Calculated properties

formula; space group; system; functional; remark; hole mass (harmonic mean over directions) [m_e]
K2PdS2; Cmc21; -; r2SCAN; doubtful; 1.575
KMg4PAs2; #123; 2 GPa; LDA; -; 0.583